DFT results

PtBi4 in I41/a by r2SCAN+rVV10 => platinum 5d occupation number per atom 9.0, Pt 5d-band center vs. EF (occupied states) -3.62 eV, bismuth 6s occupation number per atom 1.9, Bi 6s-band center vs. EF (occupied states) -10.94 eV, bismuth 6p occupation number per atom 3.0, Bi 6p-band center vs. EF (occupied states) -3.13 eV
BCo2RuZr in P4/mmm by r2SCAN meta-GGA => boron 2p occupation number per atom 2.7, B 2p-band center vs. EF (occupied states) -4.73 eV
GaLa4Si3 in Pmm2 by r2SCAN meta-GGA => gallium 4p occupation number per atom 2.1, Ga 4p-band center vs. EF (occupied states) -1.98 eV, silicon 3p occupation number per atom 2.8, Si 3p-band center vs. EF (occupied states) -2.52 eV
B2IrNiSr in I-4m2 by r2SCAN meta-GGA => nickel 3d occupation number per atom 8.8, Ni 3d-band center vs. EF (occupied states) -2.81 eV, iridium 5d occupation number per atom 7.9, Ir 5d-band center vs. EF (occupied states) -4.43 eV, boron 2p occupation number per atom 2.7, B 2p-band center vs. EF (occupied states) -3.87 eV